Simulation summary

PBEsol gives Cs2HgSe2 (C2/m) a ρ of 4.927 g/cm³, an average nearest-neighbor distance ⟨dNN⟩ of 2.928 Å, a lattice constant a of 15.89 Å, a length of lattice vector b of 5.613 Å, a unit-cell parameter c of 4.723 Å and a lattice parameter β (conventional cell) of 92.53 °. r2SCAN predicts that Pt3AuZn4 (P4/mmm) (+0.5% uniaxial strain parallel to [100]) has a volume of 14.6 Å³ per atom.